| Crystal | Symmetry | System | Functional | Remark | Result |
|---|---|---|---|---|---|
| ordered InP$_{0.5}$As$_{0.5}$ | P$\bar{6}$m2 | (11$\bar{2}$0)-oriented surface, 5.8-Å-thick slab | PBEsol+D3(BJ) | doubtful | DOS within ~0.2 eV of E$_{F}$ 0.471 states/eV per atom |
| potassium barium bismuth oxide (KBa$_{2}$BiO$_{5}$) | Immm | $\mathrm{S_{O}}$ center (next to 1 Bi), 1 of 20 replaced | HSE06 | - | substitution energy 1.62 eV |
| ordered Ir$_{3}$In$_{0.5}$Al$_{0.5}$ | P4/mmm | - | vdW-DF3-opt1 | - | DOS within ~0.4 eV of E$_{F}$ 0.962 states/eV per atom |
| NbRh3 | Pm-3m | - | TM | - | DOS within ~0.4 eV of E$_{F}$ 0.602 states/eV per atom |
| yttrium cobalt phosphide (Y$_{2}$Co$_{12}$P$_{7}$) | P$\bar{6}$ | $\mathrm{La_{Y}}$ center (15-fold site), 1 of 4 replaced | r²SCAN+rVV10 | doubtful: it includes the strain energy of another functional's geometry | substitution energy 1.02 eV |
| ordered GaAs$_{0.625}$Sb$_{0.375}$ | Pmm2 | $\mathrm{Ge_{As}}$ center (site 1 of 4), 1 of 10 replaced | HSE06 | - | theoretical max. energy gap near E$_{F}$ 0.494 eV; theoretical highest occupied to lowest unoccupied eigenvalue gap 0.000 eV |
| Y2Ni2Sn | P4/mbm | - | r²SCAN | - | atomic volume 19.8 Å³/atom |
| AsGa$_{2}$InSb$_{2}$ | Imm2 | (010)-oriented surface, 12.9-Å-thick slab | HISS | - | theoretical direct gap E$_{g}$,dir 1.516 eV |